Simulation summary

Formula  Symmetry  System  Method  High-frequency dielectric constant  expt.
chalcopyrite AgInSe2  I-42d  on the r2SCAN+rVV10 structure  r²SCAN+rVV10 with independent particles and G0W0's gap  7.36  electronic permittivity 7.2 (chalcopyrite)